First-principles data

With BLYP, we obtain for TaRh<sub>2</sub>Al<sub>5</sub> (I4/mmm, no. 139) a N(E) within ~0.2 eV of E<sub>F</sub> of 0.170 states/eV per atom.